| formula | case | functional | remark | ETS relative to the separated reactants [eV] | inhibitor-induced shift in transition-state energy (inhibited minus uninhibited surface, each at its best site) [eV] |
|---|---|---|---|---|---|
| clean tungsten (110) surface | reaction MoCl5 → MoCl4* + Cl* at a full inhibitor layer of butyl(dimethylamino)dimethylsilane (bound by SiMe2(nBu)(NMe2) → SiC8H20N* + ½ H2; 2.0 per nm²), less one molecule per cell,, 1.48 nm² surface unit cell | rev-vdW-DF2//r2SCAN+rVV10 | not checked against measurements; from a constrained structure, not a true saddle | -5.83 | 0.31 |